DFT-PBE gives Cr1 N4 Sc2 Si1 in P6̄m2 a total magnetic moment per atom of 0.4 μ_B/atom.

HSE06@PBE gives As1 B3 P2 in Imm2 a calculated VBM–CBM gap of 1.8 eV.

PBE+U predicts that F18 Li6 Ni1 V2 in C2/m has a ΔH_f of -2.9 eV/atom.

PET-OMAD-S+D3(BJ) (machine-learned potential) predicts that Ca1 H1 Mg1 N1 in I4₁md has a C44 of 48.70 GPa, a Poisson's ratio ν_H in the Hill approximation of 0.182, a polycrystalline P-wave velocity of 7.449 km s⁻¹, a v_t (polycrystal) of 4.643 km s⁻¹ and a Debye temperature from elastic constants of 655.1 K.

PBEsol+U gives sodium lanthanum titanate in I4̄2m a calculated E_g (direct) of 2.420 eV.

r2SCAN+rVV10 gives ordered Hf₀.₇₅Zr₀.₂₅O₂ in Amm2 (-0.8% [100] uniaxial strain) an electron effective mass m* of 0.90 mₑ.

DFT-PBEsol gives Ge1 Si2 in I4̄m2 ((001) plane strained biaxially by +1%, remaining dimensions unchanged) a mean nearest-neighbour (NN) spacing of 2.398 Å, a minimum distance from Si to its nearest neighbors of 2.382 Å and a longest Si bond length in the first coordination shell of 2.419 Å.

vdW-DF-cx predicts that Al2 Ni1 Ru1 in Cmmm has a density of states N(E) averaged over approximately E_F ± 0.4 eV of 0.274 states/eV per atom.

PBE+D3(BJ) gives ordered ReS₁.₅Se₀.₅ in P3m1 a density of states N(E) averaged over approximately E_F ± 0.2 eV of 0.758 states/eV per atom.

DFT-HSE06 gives ordered Si₀.₅Ge₀.₅ in Pmma a calculated VBM–CBM gap of 0.9 eV. Experiment gives Si0.5Ge0.5 (alloy, amorphous) an optical gap of 1.43 eV (film, hydrogenated a-Si,Ge:H, about 50 at.% Ge, magnetron sputtered, Tauc plot).

DFT-PBE gives CuBiH4 in Cmmm a D(E_F) of 0.207 states/eV per atom.

DFT-PBEsol gives MgSn2O5 in Cmcm (on the lattice of MgBi2O5) a mean nearest-neighbour (NN) spacing of 2.121 Å and a ⟨d_NN⟩ (Sn site, 6-fold coordination) of 2.177 Å.

DFT-PBEsol predicts that caesium tetrachloropalladate(II) in P4/mmm (remark: without LO-TO splitting) has a highest phonon wavenumber at q = 0 (without LO–TO splitting) of 328 cm⁻¹.

LAK gives Co1 Mo2 Pt1 in P3m1 a density of states N(E) averaged over approximately E_F ± 0.2 eV of 0.788 states/eV per atom, a Fermi velocity averaged over the Fermi surface of 3.969 10⁵ m/s, an electron spin polarization in an energy window around E_F of 0.14 % and a largest on-site spin moment of 1.910 Bohr magnetons.

DFT (LDA) gives S2 Se2 Si1 Sn1 in P2/m a calculated E_g (direct) of 0.655 eV.

rVV10 gives spinel CuRh₂S₄ (remark: doubtful) a density of states N(E) averaged over approximately E_F ± 0.4 eV of 0.507 states/eV per atom.

DFT-PBE predicts that Hg4 Pb1 S5 in Imm2 (+2% (100) biaxial strain) has an electron effective mass m* of 0.56 mₑ.

DFT-PBE predicts that Ge1 O8 Si2 Zr1 in P2/m has an atomic volume of 10 Å³ per atom.

rev-vdW-DF2 gives Ga2 Pb2 Te5 in P3̄m1 ((112̄0) plane strained biaxially by -3%, remaining dimensions unchanged) a mean nearest-neighbour (NN) spacing of 2.930 Å, a minimum distance from Te to its nearest neighbors of 2.794 Å and a longest Te bond length in the first coordination shell of 3.167 Å.

MACE-MPA-0 (machine-learned potential) predicts that Cu1 Hf1 in Pm3̄m has a bulk modulus B_0 of 121 GPa.

HSE06@PBE predicts that PbGeO2 in Cmc21 has a calculated VBM–CBM gap of 2.3 eV.

AM05 gives Ga3AsSb2 in I-4m2 a ΔH_f of -0.2 eV/atom.

DFT-PBE predicts that Ga1 In1 O6 Zn3 in R3m has a m_h* (harmonic average over directions) of 0.910 mₑ.

DFT-PBEsol gives silicon(IV) oxide in Cc (+3.6% shear deformation between [100] and [010]) an electron effective mass m* of 0.56 mₑ. As measured, SiO2 (amorphous) has an electron mass of 0.5 m_e (film, tunnelling effective mass, thermally grown thin oxide, Fowler-Nordheim tunnelling).